DFT results

PNH3Cl3 (P-1), spin-unpolarized | r²SCAN+D4 | formation energy -0.60 eV per atom
Ni-In compound NiIn2 (Fm-3m) | DFT-r2SCAN | formation energy -0.19 eV per atom
Ba2IrTaSe6 (barium iridium tantalum selenide) (R-3) | r²SCAN+rVV10 | formation energy -1.18 eV per atom
Ce-Rh-Ag compound CeRh2Ag (P4/mmm) | DFT-PBE | formation energy -0.51 eV per atom
MnFePt2 (I4/mmm) | r²SCAN+rVV10 | formation energy -0.52 eV per atom
Nb-Re-Ir compound Nb2ReIr (Fm-3m) | DFT-r2SCAN | formation energy -0.28 eV per atom
PbBi2Se4 (lead bismuth selenide) (R-3m) | rev-vdW-DF2 | formation energy -0.43 eV per atom
Sr2CrRuO6 (strontium chromium ruthenium oxide) (P-3m1) | DFT-r2SCAN | formation energy -2.41 eV per atom